First-principles data

IrNi<sub>5</sub> (Amm2, no. 38); DFT (LDA); density of states within about 0.2 eV of the Fermi level: 1.855 states/eV per atom; spin polarisation near the Fermi level: -54.72 %; largest spin moment on one atom: 0.743 μB
NbCrTe<sub>5</sub> (P2<sub>1</sub>/m, no. 11), (010) slab, 9.6 Å thick; DFT-PBEsol; density of states within about 0.2 eV of the Fermi level: 0.508 states/eV per atom; spin polarisation near the Fermi level: 37.77 %; largest spin moment on one atom: 3.026 μB
MnPt<sub>7</sub>Si<sub>2</sub> (I4/mmm, no. 139), (100) slab, 5.9 Å thick; DFT (LDA) (remark: not the ground state); density of states within about 0.2 eV of the Fermi level: 0.623 states/eV per atom; spin polarisation near the Fermi level: 8.08 %; largest spin moment on one atom: 4.229 μB
VPt<sub>8</sub> (I4/mmm, no. 139), (110) slab, 5.9 Å thick; DFT-r2SCAN; density of states within about 0.2 eV of the Fermi level: 0.871 states/eV per atom
Ru<sub>4</sub>FeGa<sub>5</sub> (P4/mmm, no. 123); DFT-r2SCAN; density of states within about 0.2 eV of the Fermi level: 0.678 states/eV per atom; spin polarisation near the Fermi level: -21.84 %; largest spin moment on one atom: 2.449 μB
HfZrTi2Se8 (C2/m), sheet, 2 layers; rev-vdW-DF2; density of states within about 0.2 eV of the Fermi level: 0.144 states/eV per atom
SrAgZn<sub>2</sub>In (Imm2, no. 44), (100) slab, 8.6 Å thick; WC; density of states within about 0.2 eV of the Fermi level: 0.553 states/eV per atom
Ti<sub>2</sub>TaW<sub>2</sub>Mo<sub>4</sub> (C2/m, no. 12), (001) slab, 13.4 Å thick; EV93; density of states within about 0.2 eV of the Fermi level: 0.904 states/eV per atom
Sc<sub>2</sub>SiSe (R-3m, no. 166), (11-20) slab, 7.6 Å thick; r2SCAN+SOC; density of states within about 0.2 eV of the Fermi level: 0.306 states/eV per atom
NbRh, (001) film, ~11 Å thick, outermost Nb replaced by Zr; DFT-PBEsol; density of states within about 0.2 eV of the Fermi level: 0.859 states/eV per atom
Rh<sub>8</sub>Ni (I4/mmm, no. 139); r2SCAN+rVV10; density of states within about 0.2 eV of the Fermi level: 1.483 states/eV per atom
Hf<sub>4</sub>Ru<sub>3</sub>Ir (I4/mmm, no. 139), (100) slab, 11.4 Å thick; DFT-PBEsol; density of states within about 0.2 eV of the Fermi level: 0.516 states/eV per atom